Task: estimate the r2SCAN+rVV10 result for KNbI6 (F-43m).
Answer: dNN(Nb–I) 2.76 Å and dNN(K–I) 3.98 Å

Q: What does r²SCAN give for In8PtSc2 (P4/mmm, No. 123) (remark: metallic, and in good metals electrons carry most of the heat)?
A: The bulk/shear modulus ratio is 2.97, the longitudinal acoustic velocity is 3.62 km s⁻¹, the shear sound velocity is 1.75 km s⁻¹, the Debye velocity is 1.96 km s⁻¹, the Debye temp. is 207 K and the κph,min is 0.50 W m⁻¹ K⁻¹.